First-principles data

crystal	symmetry	system	functional	result	expt.
pyrochlore Y2Mn2O7	-	-	DFT-PBEsol	energy of formation -2.70 eV/atom	-
2H-zinc monosulfide	-	-	GW (G₀W₀@PBE)	computed smallest direct gap 3.211 eV	band gap 3.91 eV (2H, 2 K, gap at Gamma)
Zr3CN2	C2/m	-	PET-OMAD-S (machine-learned potential)	energy relative to the C2/m order with 44% unlike pairs 4.922 meV/atom	-
orthorhombic N2 Nb1 Ti1	Imma, orthorhombic	in the ZrNbN2 lattice	DFT (r2SCAN)	mean distance to the nearest neighbour 2.230 Å; mean distance from the Ti site to its 6 nearest neighbours 2.231 Å	-